{"compound": "MgGa2TiO6", "space_group": "Pna21, no. 33", "method": "DFT-r2SCAN", "cell volume per atom [A^3/atom]": 10.3}